Computed values

| Compound | Space group | Theory | DOS(EF) [per eV per atom] |
|---|---|---|---|
| Al₈PdIr₂ | #71 | r²SCAN | 0.23 |
| Mg₂YSi₂ | #123 | r²SCAN | 0.31 |